DFT results

CoAl4 (I4/m) by RPA@r2SCAN => formation energy per atom -0.1 eV per atom [measured: CoAl4 (phase not stated): formation enthalpy -38.5 kcal/mol, or -0.334 eV/atom (298 K)]
In4PNSb2 (Amm2) by DFT-HSE06 => formation energy per atom 0.1 eV per atom
BeZnGe2N4 (I-4) by PET-OMat-S (machine-learned potential) => formation energy per atom -0.4 eV per atom
Na4ZnAs2 (R-3m) by SCAN (remark: doubtful: it includes the strain energy of another functional's geometry) => formation energy per atom -0.5 eV per atom
Cd2OTe (I-42d) by DFT-HSE06 => formation energy per atom -0.7 eV per atom
TiNbCo2NiAl (C2/m) by DFT-PBEsol => formation energy per atom -0.4 eV per atom
Al4PN2Sb (Pm) by SevenNet-0 (machine-learned potential) => formation energy per atom -0.6 eV per atom
MgCd3Zn3Te7 (R3m) by PET-OMat-S (machine-learned potential) => formation energy per atom -0.5 eV per atom
TlTaF6 (Fm-3m) by DFT-PBEsol => formation energy per atom -2.9 eV per atom
Sr3CdIn2 (P4/mmm) by DFT-HSE06 => formation energy per atom -0.4 eV per atom
Sr2Fe2OS2Br2 (I4/mmm) by DFT-HSE06 => formation energy per atom -1.5 eV per atom
ordered Mg0.5Zn0.5O (I-42d) by DFT-HSE06 => formation energy per atom -2.1 eV per atom